DFT results

Crystal, Symmetry, Case, Functional, Remark, Result
orthorhombic SrAu₂SiSe₄, "I222, No. 23", "(010) facet, thickness t = 11.6 Å", r²SCAN, -, surface energy γ 0.38 J m⁻²
LaNi4Ge2, I4/mcm, "(101) surface, 7.8 Å film", r²SCAN, -, surface energy γ 1.48 J m⁻²
ScAl5N6, P-4m2, "neutral N vacancy (site 2 of 3), 48-atom cell, from the pure elements", rSCAN, doubtful: it includes the strain energy of another functional's geometry, formation energy 6.10 eV
SbS₂, -, "selenium-on-sulfur substitution (next to 1 Sb) in a sheet, 1 out of 20", MACE-MPA-0 (machine-learned potential), -, energy of substitution 0.02 eV